LAK predicts that Sr2RuNbO6 [P4/mmm] has a total magnetic moment per atom of 0.10 μ_B/atom.